First-principles data

According to r2SCAN, CeCr2Si2C(102) surface (P4/mmm, tetragonal) has a work function φ of 3.79 eV.
At the r2SCAN level, the (110) surface of HfVSi (P4/nmm) shows a work function φ of 3.97 eV.
At the r2SCAN level, LaTh2Si6(116) surface (I4_1/amd, tetragonal) shows a work function φ of 3.81 eV.
At the r2SCAN level, DyNiGe(201) surface (Pnma, orthorhombic) (treated as non-magnetic) shows a work function φ of 3.45 eV.
At the r2SCAN level, W5Mn4Ru(102) surface (P4/mmm, tetragonal) shows a work function φ of 4.24 eV.
At the r2SCAN level, the (10-13) surface of YZr2N3 (P-3m1) shows a work function φ of 2.43 eV.
According to r2SCAN, Y3Cu(021) surface (Pnma, orthorhombic) has a work function φ of 3.23 eV.
At the r2SCAN level, Ca4Ni2RhC5(001) surface (C2/m, monoclinic) (treated as non-magnetic) shows a work function φ of 2.17 eV.